Simulation summary

[PBE0-D3(BJ)] gas-phase reaction TeHPh → TeH + Ph: Te-C distance to the leaving ligand in the reactant = 2.116 Å, total Wiberg-Mayer bond order to the leaving ligand = 0.97, relaxed force constant of the bond that breaks = 242 N/m, Bader charge on the leaving ligand in the reactant = -0.24 e, electronic dissociation energy to unrelaxed fragments = 299 kJ/mol